DFT results

Task: estimate the SevenNet-l3i5 (machine-learned potential) result for B2PN [P-4m2].
Answer: ΔH_mix relative to BN (F4̄3m) and BP (F4̄3m) 472.0 meV/atom